DFT results

| crystal | symmetry | system | functional | remark | e²qQ/h of ⁴⁷Ti [MHz] | electric field gradient asymmetry parameter |
|---|---|---|---|---|---|---|
| HfO2 (hafnium(IV) oxide) | Pca2_1 | Ti-on-Hf substitution (Ti_Hf), charge +1, spin 1/2, about C1 symmetry, nucleus: Ti with 7 O at 1.89 to 2.26 Å, part of the defect, 2.14 Å from the atom with the most spin | HSE06 | not checked against measurements; a lower, rearranged state exists; the electron may be partly the host's own | 30.5 | 0.79 |